DFT results

[rev-vdW-DF2] subsurface F_i at the Si-terminated C49-TiSi2(021) surface, axes a < c < b, the most weakly bound atom of an adsorbed layer of 9.8 F atoms/nm² (8 per cell), with the others left on the surface, most stable site 2.37 to 4.73 Å deep (remark: the real surface would probably be partly covered by its own adatoms): vertical position of F above the clean surface's outermost atoms = -3.14 Å, shortest F–Si distance = 1.79 Å, shortest F–Ti distance = 2.15 Å, minimum separation between this F and the remaining F adatoms = 4.46 Å, net Bader charge of F = -0.96 e
[rev-vdW-DF2] interstitial fluorine just below the Si/Ti-terminated (0001) surface of Ti5Si3, fluorine overlayer of 4.2 atoms/nm² (2 per cell), most loosely bound atom at its most stable interstitial site within a depth of 2.15 Å, others left adsorbed (remark: run without spin, though it may be magnetic): vertical position of F above the clean surface's outermost atoms = -1.43 Å, shortest F–Ti distance = 2.25 Å, d_F–F (F atom to closest F) = 2.45 Å, minimum separation between this F and the remaining F adatoms = 2.45 Å, net Bader charge of F = -0.86 e
[rev-vdW-DF2] subsurface F_i in Mo(111), most favorable subsurface site in the 2.15–4.3 Å depth range for the most weakly adsorbed atom at a coverage of 9.7 F atoms per nm² (5 per supercell), the rest left on the surface (remark: metastable, as a structure with another adatom moved lies lower): vertical position of F above the clean surface's outermost atoms = -3.63 Å, shortest F–Mo distance = 2.04 Å, minimum separation between this F and the remaining F adatoms = 5.49 Å, net Bader charge of F = -0.81 e